Calculated properties

Within r2SCAN on r2SCAN+rVV10 geometries, a surface Pt atom (bonded to 9 Pt, and to Mo of the adsorbate; 0.1 Å above the adsorbate-free surface's top heavy atom) beside the adsorbed product of the step MoOCl4 → MoOCl3* + Cl* on clean Pt(111) surface (coverage 0.94 per nm²) (remark: the program warned about the relaxation's electronic state; the product may have lower forms) is found to have a Bader charge of Pt (ground state) of -0.26 e and a Bader charge of Pt (with the core hole, counting its charge) of -0.18 e.